Calculated properties

[r²SCAN] KCeS2 (R-3m), (10-14) surface: surface energy σ = 0.41 J m⁻²
[r²SCAN] TaVCo(1 0 0) slab (Amm2): surface energy σ = 2.91 J m⁻²
[r²SCAN] PmCd2Sn (P4/mmm), (113) surface: WF = 3.46 eV
[r²SCAN] Ca₂SnS₄ (Cmmm): net magnetic moment μ = 0.00 Bohr magnetons per atom
[r2SCAN+rVV10] CdAlAsSe (R3m): bulk modulus B = 65 GPa
[r2SCANh] YCu₁₈Sc₁₇O₃₆ (P3̄m1): net magnetic moment μ = 0.00 Bohr magnetons per atom
[G0W0@r2SCAN] PbMgF₆ (R3̄): computed direct–fundamental quasiparticle gap difference (G₀W₀, electron–hole interaction neglected) = 0.06 eV
[PBEsol] La₃MgBi₅(112̄0) slab (P6₃/mcm): WF = 3.70 eV
[HSE06 without dispersion (on r2SCAN+rVV10's structures)] Na₂Mg(SO₃)₂·2H₂O (P1̄), scheme: MBD-FI, parts: layers: exfoliation energy E_exf at the HSE06 level with no vdW term = 18.7 meV Å⁻²
[spin-polarised G0W0@HSE06] Mn4RhS8 (C2/m), start: HSE06: separation between the conduction band edge and the lowest unoccupied d level in G₀W₀ starting from HSE06 = 0.00 eV
[r²SCAN] RbAgS₃(0 1 0) slab (C2/c): IP = 3.93 eV
[an estimate of Ce³⁺'s light (r2SCAN+U ΔSCF and a learned potential's force constants)] LaCuOSe (P4/nmm): estimated Ce³⁺ Stokes shift = 0.25 eV, estimated spectral width of each of the two luminescence bands of trivalent cerium at 300 K = 199 meV
[PBEsol] HoMgNi(112̄0) slab (P6̄2m), without spin polarization: surface energy σ = 1.15 J m⁻²
[r²SCAN] M-ErTaO₄: bulk modulus B = 173 GPa
[r2SCAN+rVV10] Ag₂CdSiTe₄ (I4̄2m): bulk modulus B = 48 GPa
[r²SCAN] Sc₃TiNi₄(1 1 0) slab (P4/mmm), without spin polarization: WF = 3.60 eV
[r²SCAN] Li₂PbGeS₄(0 0 1) slab (I4̄2m): surface energy σ = 0.47 J m⁻²
[r2SCAN+rVV10] Mg₄MnTe₄Se (I4̄): G-modulus = 14 GPa, elastic modulus = 37 GPa
[r2SCAN+rVV10] Y₄CuTe₃(011̄8) slab (R3̄m): surface energy σ = 0.73 J m⁻²
[HSE06] Ca₂Fe₇O₁₁ (C2/m): computed minimum direct energy gap = 1.05 eV
[BEEF-vdW, on RPBE's structures] Hf5ZnSb3 (P63/mcm), (10-10) surface: E_ads(O) from BEEF-vdW = -3.08 eV
[HSE06+D3] HgZn₂Te₃ (Cc): computed bandgap = 1.56 eV
[r2SCAN+rVV10] FeAl15Sb12As4 (R3m): maximum local magnetic moment = 3.05 μB, Js = 0.04 T
[r²SCAN] Ce₃MgIr₈ (R3m): elongation of the Wulff polyhedron = 1.03, particle flatness (Wulff model) = 1, fraction of the Wulff shape covered by the predominant {hkl} family = 20.5 %, average surface energy of the equilibrium crystal shape = 1.90 J m⁻², E_form (5 nm NP) = -0.440 eV/atom, Wulff shape sphericity Ψ = 0.98